{"compound": "Mn-Co compound Mn5Co3", "space_group": "P4/mmm", "method": "r2SCAN", "density [g/cm³]": 7.68, "energy above competing phases [meV/atom]": 78, "cohesive energy [eV/atom]": 3.93, "states at Fermi level [per eV per atom]": 0.55}
{"compound": "Lu2Co3Ru", "space_group": "R-3m", "method": "r2SCAN", "density [g/cm³]": 11.25, "energy above competing phases [meV/atom]": -3, "cohesive energy [eV/atom]": 5.13, "states at Fermi level [per eV per atom]": 0.61}
{"compound": "gamma-CuBr", "space_group": "F-43m", "method": "r2SCAN+rVV10", "density [g/cm³]": 5.38, "energy above competing phases [meV/atom]": 52, "cohesive energy [eV/atom]": 3.11, "expt.": "density 5.05 g/cm³, cohesive energy 135 kcal/mol (thermochemical cycle)"}
{"compound": "V3GeN", "space_group": "Cmcm", "method": "r2SCAN", "density [g/cm³]": 6.78, "energy above competing phases [meV/atom]": 15, "cohesive energy [eV/atom]": 5.34, "states at Fermi level [per eV per atom]": 0.73}